First-principles data

## Zr5Si3S (space group P63/mcm)
DFT-r2SCAN results
number of 4d electrons per zirconium atom in filled states: 3.1
Zr 4d-band center vs. E_F (occupied states): -2.42 eV
number of 3p electrons per silicon atom in filled states: 3.0
Si 3p-band center vs. E_F (occupied states): -2.80 eV
number of 3p electrons per sulfur atom in filled states: 4.4
S 3p-band center vs. E_F (occupied states): -5.67 eV